{"compound": "Al₂B₂N₃As", "space_group": "P6̄m2", "method": "rVV10", "remark": "without LO-TO splitting", "highest zone-center phonon [cm⁻¹]": 892}